Computed values

amorphous ternary oxide containing gallium and zinc in a mole ratio of 2 to 1, Ga atom (bonded to 5 O; to 4 O without the defect; 3.71 Å from the defect) at interstitial H (charge -1; as H on metal; nearest metals Ga at 1.5 Å, Ga at 2.6 Å, Ga at 2.8 Å, Ga at 3.1 Å and Zn at 3.1 Å); r2SCAN (remark: not checked against measurements; a learned potential made the glass; usually not the lowest form at this charge; includes a lasting rearrangement of the glass; without the cell's charged background, about 0.2 eV higher per unit of positive charge; with the core hole its sign may differ); initial-state Ga 1s binding-energy shift (relative to its element's mean in the defect-free film): 0.07 eV; initial-state Ga 1s binding-energy shift (relative to the same atom without the defect): -0.30 eV